Simulation summary

Compound, Symmetry, System, Functional, Remark, Work function [eV], observed
Ag₂CuAl₂, -, "(001) slab, approximately 9 Å in thickness, {110}-oriented in the parent tetragonal frame, gold in place of the outermost silver", PBEsol, -, 4.6, -
WAl₅, P6₃22, "(101̄0) surface plane, 8.5 Å thick", PBE, -, 4.2, -
MgIn, P4/mmm, "(1 1 0) surface plane, 13.7 Å thick", LDA, -, 4.2, -
MoAl₅, P6₃22, "(101̄0) surface plane, 8.5 Å thick", r2SCAN, -, 4.1, -
TiNbGe₂Si₂, F222, "(1 1 0) surface plane, 8.5 Å thick", rev-vdW-DF2, -, 4.4, -
ZrNbCN, P4/mmm, "(110) surface, 4.6 Å film", rSCAN, -, 2.8, -
Sr2InSbN4, C2/m, "(100) surface, 17.4 Å film", PBE, doubtful, 1.7, -
tetragonal tungsten disilicide, I4/mmm, "(0 0 1) surface plane, 3.9 Å thick", PBE, -, 4.5, WSi2 (I4/mmm): work function 4.7 eV (approximate mid-value of reported values)
B20 nickel monosilicide, P2₁3, "(0 0 1) surface plane, 11.2 Å thick", PBEsol, -, 4.8, NiSi (Pnma): work function 4.84 eV (approximate value)
ordered Ba₀.₅Sr₀.₅Mg, -, "(010) slab, ≈8-Å-thick layer with the outermost Ba substituted by La, indices in the ordered crystal's lattice basis", PBE, -, 2.5, -
TaNbRu2, P4/mmm, "(110) surface, 4.3 Å film", PBEsol, -, 4.4, -
ZrCuSi₂, P4/nmm, "(1 0 0) surface plane, 3.7 Å thick", PBEsol, -, 4.7, -
Ta₂NbSi₆, C222, "(0 0 1) surface plane, 13.2 Å thick", vdW-DF-C09, -, 4.2, -
InSbTe₃, -, "Pb at the Sb position (Pb_Sb) in a sheet, x_Pb = 14.3%", PBE+D3(BJ), doubtful, 4.9, -
MoReS₄, Cm, "2D slab, 1-layer", LDA, -, 4.8, -
TiSnO₄, -, "(010) slab, approximately 10 Å in thickness, {110}-oriented in the parent tetragonal frame, selenium in place of the outermost oxygen", RPBE+U, -, 5.3, -
W₄GaS₈, F4̄3m, "(0 0 1) surface plane, 4.9 Å thick", PBE, -, 4.4, -
W₄Mo₃, I4/mmm, "(0 0 1) surface plane, 11.0 Å thick", LDA, -, 3.9, -
NbSiC₂, P6₃mc, "(101̄0) surface plane, 8.2 Å thick", PBEsol, -, 3.6, -
L12 MnZn₃, Pm3̄m, "(1 1 1) surface plane, 6.6 Å thick", PBE, not the ground state, 4.4, -
PbBi, P4/mmm, "(1 1 0) surface plane, 10.0 Å thick", PBE, -, 3.7, -
Ti₃Pb, P6₃/mmc, "(0001) surface plane, 4.7 Å thick", PBEsol, -, 4.2, -
MnNiTe2, P-3m1, "(10-10) surface, 7.0 Å film", PBE, -, 4.6, -
Al, -, "(311) film, about 11 Å thick, with Ti for the outermost Al", optB86b-vdW, -, 3.8, -